Computed values

tetragonal KBr<sub>2</sub>F<sub>11</sub> [I4/mcm] | r²SCAN | shortest Br–F distance 1.75 Å | shortest K–F distance 2.72 Å
Sc7Ru3 [C2/m] | r²SCAN | shortest Sc–Ru distance 2.59 Å
cubic ytterbium magnesium sulfide Yb<sub>2</sub>MgS<sub>4</sub> [Fd-3m] | r²SCAN | shortest Mg–S distance 2.47 Å | shortest Yb–S distance 2.70 Å
trigonal TlCsAsH [P3m1] | r²SCAN+rVV10 | shortest As–H distance 1.55 Å | shortest Cs–H distance 2.90 Å | shortest Tl–As distance 3.00 Å